1. ZrTaMo (Cmme), 2 + 2 superlattice: EAM (force field) (remark: doubtful: it relaxed to a cell whose proportions differ from the given one's by over 8%) volume 18.6 Å³ per atom
2. Mg$_2$Pt$_2$TlHgSi$_2$ (P3m1), (3,3) superlattice: GGA-PBE volume 20.8 Å³ per atom